First-principles data

Q: What does DFT-r2SCAN give for the point defect Sb_Si in zincblende Si₀.₅Ge₀.₅ (chemically ordered alloy, defect charge +1) (remark: such values missed their lab check; one k-point can split like atoms by about 0.3 eV)?
A: The ΔE_B(Ge 2p) relative to the perfect crystal (initial state, mean of 4 atoms 2.6 Å from the defect centre) is 0.57 eV.